DFT results

Q: What does r²SCAN+rVV10 give for the reaction MoCl5 → MoCl4* + Cl* at a full inhibitor layer of FC6H4NH2 (bound by FC6H4NH2 + OH* → C6H5NF* + H2O; 3.6 per nm²) on amorphous Al2O3 with 7.2 OH per nm² (1.11 nm² cell) (remark: an unconfirmed saddle; one patch of a glass that a learned potential made; the slab has a lower form)?
A: The Bader net atomic charge of the reacting Al at the saddle point is 2.57 e, the Bader net atomic charge of the reacting O at the saddle point is -1.35 e, the Bader net atomic charge of the reacting Mo at the saddle point is 1.98 e and the Bader net atomic charge of the reacting Cl at the saddle point is -0.72 e.